DFT results

| formula | symmetry | system | method | result |
|---|---|---|---|---|
| Al3Ru2 | I4/mmm, tetragonal | Co dopant on an Al site (Co_Al) (next to 6 Al and 8 Ru), 1 in every 15 substituted | r²SCAN | length of lattice vector a 3.074 Å; c 14.26 Å; mean distance between the dopant and its 14 nearest neighbours 2.779 Å; volume change per atom -0.305 % |
| In3Te4 | R-3m | - | LDA | density of states within about 0.4 eV of the Fermi energy 0.275 states/eV per atom |
| CdScCsCl6(11-20) | P312, trigonal | film 6.7 angstroms in thickness | r²SCAN | surface energy per unit area 0.18 J/m2 |
| La3In2Ge | P-3m1 | - | PET-MAD-S 1.6 (machine-learned potential) | elastic tensor component C44 14.20 GPa; Poisson's ratio (Voigt–Reuss–Hill average) 0.394; longitudinal wave speed c_L in a polycrystal 3.213 km/s; polycrystalline shear wave velocity 1.342 km/s; Debye temperature Θ_D from the average sound velocity 147.4 K |